Calculated properties

* MgCuW2O8 [No. 3]: TPSS (remark: doubtful: it includes the strain energy of another functional's geometry) enthalpy of formation -1.96 eV/atom
* Pd5Hg [No. 156], ε_biax = -1% in the (11-20) plane: GGA-PBE volume 16.2 Å^3/atom
* TaSiC2 [No. 186]: GGA-PBE volume 12.4 Å^3/atom
* Mn3Co3Ga2 [No. 166]: GGA-PBE (remark: doubtful) electronic density of states near the Fermi level (within about 0.2 eV) 0.660 states/eV per atom, spin polarisation in the vicinity of the Fermi level 7.26 %, maximum site-projected spin moment 3.023 μ_B